Simulation summary

With DFT (r2SCAN), we obtain for a substitutional lithium impurity at the gallium site (next to 6 Ga and 6 Ta) in Ta3MoGa2C2 (P3m1) (1 of 8 replaced) an electronic density of states near the Fermi level (within about 0.4 eV) of 0.389 states/eV per atom. Calculations on the (010) Na2TlAs surface (P21/m) (4.5 Å slab) with optPBE-vdW yield a conduction band minimum below the vacuum level of 2.35 eV.